## single O2 molecule on freestanding ML h-BN with one O-substituted nanopore (central N + 3 nearest neighbors removed, 6 edge atoms replaced)
r2SCAN+rVV10 results
remark: r2SCAN+rVV10 missed its lab check on the few such cases measured
energy relative to the free gas (at the transition state for passing through): 0.37 eV
adsorption energy (in its physisorption well, negative if bound): -0.148 eV
barrier to pass through the sheet from its physisorption well: 0.52 eV